{"compound": "MoTe2", "system": "2D sheet", "method": "HSE12", "CBM depth below vacuum [eV]": 3.54}
{"compound": "SnGe4C(100) surface", "space_group": "I-4m2, #119", "system": "film thickness: 3.8 Å, termination: H", "method": "HSE06", "CBM depth below vacuum [eV]": 3.61}
{"compound": "alpha-AgVO3(001) surface", "space_group": "C2/c, #15", "system": "slab thickness = 7.9 Å", "method": "r2SCAN", "CBM depth below vacuum [eV]": 4.84}
{"compound": "HNiOCl", "space_group": "P63mc", "system": "(11-20) surface, 5.0 Å film", "method": "HISS", "CBM depth below vacuum [eV]": 3.38}
{"compound": "LaAgSeTe(11-20) surface", "space_group": "R-3m, #166", "system": "slab thickness = 7.1 Å", "method": "HISS", "CBM depth below vacuum [eV]": 2.84}
{"compound": "Pb3SnSe3Te(110) surface", "space_group": "P4mm, #99", "system": "slab thickness = 15.7 Å", "method": "HSE06", "CBM depth below vacuum [eV]": 3.74}
{"compound": "cubic Ca2Sn(110) surface", "space_group": "Fm-3m, #225", "system": "slab thickness = 10.6 Å", "method": "PBEsol", "CBM depth below vacuum [eV]": 2.96}
{"compound": "NbS2H", "space_group": "R3m, #160", "system": "2D sheet, 2 monolayers", "method": "mTASK", "CBM depth below vacuum [eV]": 3.86}
{"compound": "SrGe2I6", "space_group": "C2/m, #12", "system": "2D sheet, number of layers: 1", "method": "HSE06", "CBM depth below vacuum [eV]": 3.52}
{"compound": "TeSe2", "space_group": "R-3m, #166", "system": "2D sheet, 2 monolayers", "method": "rev-vdW-DF2", "remark": "doubtful: the reference from which the result counts may be unsound", "CBM depth below vacuum [eV]": 5.39}
{"compound": "CsTiSeS2(100) surface", "space_group": "P-1, #2", "system": "slab thickness = 21.5 Å", "method": "HSE06", "CBM depth below vacuum [eV]": 3.73}
{"compound": "β-CuI", "space_group": "P-3m1, #164", "system": "2D sheet, 2 monolayers", "method": "v2-sregTM", "CBM depth below vacuum [eV]": 2.81, "measured": "CuI (F-43m): electron affinity = 3 eV"}
{"compound": "Rb2CdO2(001) surface", "space_group": "Pbcn, #60", "system": "slab thickness = 9.4 Å", "method": "HSEsol", "CBM depth below vacuum [eV]": 1.57}
{"compound": "NiV2O6(010) surface", "space_group": "Amm2, #38", "system": "slab thickness = 8.0 Å", "method": "PBEsol+U", "CBM depth below vacuum [eV]": 6.28}
{"compound": "Cu2SiS2Se", "space_group": "Imm2", "system": "(010) surface, 16.5 Å film", "method": "r2SCAN", "CBM depth below vacuum [eV]": 4.07}
{"compound": "β-TaNO(110) surface", "space_group": "P2_1/c, #14", "system": "slab thickness = 7.0 Å", "method": "PBEsol", "CBM depth below vacuum [eV]": 3.69}